{"compound": "strontium cadmium titanium oxide SrCdTi2O6", "space_group": "C2/c, monoclinic", "method": "DFT (r2SCAN)", "titanium electric field gradient (Vzz) [×10²¹ V/m²]": -1.63, "electric field gradient asymmetry η at the titanium nucleus": 0.31, "size of the Ti NMR quadrupolar coupling CQ [MHz]": 9.75, "highest pure quadrupole resonance frequency of titanium [MHz]": 2.07}
{"compound": "Hf3NiIr2GaAl2", "space_group": "Amm2, orthorhombic", "method": "DFT (r2SCAN)", "nickel electric field gradient (Vzz) [×10²¹ V/m²]": 3.72, "electric field gradient asymmetry η at the nickel nucleus": 0.36, "size of the Ni NMR quadrupolar coupling CQ [MHz]": 14.6, "highest pure quadrupole resonance frequency of nickel [MHz]": 7.43, "gallium electric field gradient (Vzz) [×10²¹ V/m²]": 4.24, "electric field gradient asymmetry η at the gallium nucleus": 0.52}